r²SCAN+rVV10 gives Ba2LaGaSe5 in P-1 a hole mass 9° off the ab-plane normal of 0.40 m_0, a hole effective mass at 15° from the normal to the ac plane of 2.7 m_0 and a hole effective mass m_h* at 8° from [100] of 3.2 m_0. r²SCAN gives Sr4Zr4O11 in Pm a hole effective mass at 37° from the a* axis of 0.30 m_0, a hole effective mass along the b axis of 0.39 m_0 and a m* of holes at 37° from the c-axis of 0.48 m_0. r²SCAN predicts that K2LiTaO4 in I-4 has a m_h* (ab plane) of 9.3 m_0. r²SCAN predicts that Li2CuBr2Cl in Cmc2_1 has an effective mass of holes in the c direction of 3.4 m_0 and a hole effective mass along the b axis of 26 m_0.